Simulation summary

Within PBEsol on HSE06 geometries, F on O's site next to interstitial H in HfZrO4 [Pc] (polar orthorhombic phase, Hf and Zr in alternate (001) planes, charge -1, spin 1/2, on the O site with 1 Hf and 2 Zr at a mean 2.11 Å, about C1 symmetry, nucleus: Zr with 1 H at 2.04 Å, 6 O at 2.06 to 2.55 Å and 1 F at 2.50 Å, 3.51 Å from the atom with the most spin) (remark: this charge is never the stable one) is found to have a net spin on the atom (in its Voronoi cell) of 0.245 electrons.